## zircon-type ScPO₄, Mn_{Sc}
r²SCAN with HSE06 band edges results
ZPL energy for electron capture by the 0 charge state: 4.65 eV
relaxation energy for electron capture in charge state 0: 1.22 eV
mean energy of the phonons coupled to electron capture by a center of charge 0: 82 meV
HR factor S, lower limit (e⁻ capture, charge state 0): 14.9
classical electron capture barrier for charge state 0: 2.40 eV
Eem (radiative e⁻ capture, initial charge 0): 3.42 eV

## titanite (CaTiSiO₅) (C2/c, monoclinic), Si_{Ti}
r²SCAN with HSE06 band edges results
charge-state transition level (+/0) referenced to the VBM: 1.43 eV
charge-state transition level (+/0) under the CBM: 3.26 eV

## CrB-type ScSi (010), outermost layer Sc, subsurface Si
DFT-r2SCAN results
workfunction: 2.57 eV

## Ca3Ga3TaSi2O14 (P321), (10-10) surface, ending in O over Ca
DFT-r2SCAN results
E − E_VBM of occupied surface states: 1.22 eV
tensile surface stress τ averaged over in-plane directions: -1.0 N/m

## inverse spinel CuGa₂O₄ (100) (Imma, orthorhombic), outermost layer a half layer of CuO₂, subsurface Ga₂O₂
DFT-r2SCAN results
unoccupied surface-state position below the conduction band edge: 0.68 eV
tensile surface stress τ averaged over in-plane directions: 1.4 N/m

## A-site-ordered perovskite SrCu₃Fe₄O₁₂ (211), outermost layer O, subsurface O and SrCuFe₂
DFT-r2SCAN results
workfunction: 4.79 eV

## triclinic C₃₀H₂₆Cu₃N₄O₁₀ (010) (P-1, triclinic), outermost layer H (out of 4 H), subsurface a half layer of H, C, C, a half layer of H, C, 3 H (out of 4 H) and C
r²SCAN+rVV10 results
γ_surf: 0.09 J m⁻²

## trigonal CrSeS (P-3m1, trigonal)
r²SCAN+rVV10 results
exfoliation energy: 20.8 meV/Å²
exfoliation energy per atom: 62 meV/atom
exfoliation energy relative to a lower-energy bulk stacking: 21.6 meV/Å²
ΔV_vac across the monolayer: 0.69 eV

## scheelite-type SrZnF₄, S_{F}
r²SCAN with HSE06 band edges results
remark: further charges may be stable
charge-state transition level (3+/+) referenced to the VBM: 2.80 eV
charge-state transition level (3+/+) under the CBM: 4.80 eV
charge-state transition level (+/0) referenced to the VBM: 3.20 eV
charge-state transition level (+/0) under the CBM: 4.40 eV
charge-state transition level (0/-) referenced to the VBM: 3.73 eV
charge-state transition level (0/-) under the CBM: 3.87 eV

## β-Mg₂P₂O₇ (010) (C2/m, monoclinic), outermost layer Mg, subsurface 2 O
DFT-r2SCAN results
γ_surf: 1.03 J m⁻²

## LaNi2Al3 (Cmcm), (111) surface, ending in NiAl2 over Al
DFT-r2SCAN results
workfunction: 4.36 eV

## tetragonal Nb₄Co₄Si₇ (110) (I4/mmm, tetragonal), outermost layer 2 Si, subsurface Si and, on the other side, outermost layer 2 Si, subsurface Nb
DFT-r2SCAN results
mean E_surf: 2.44 J m⁻²
mean direction-averaged surface stress (tensile positive): 1.6 N/m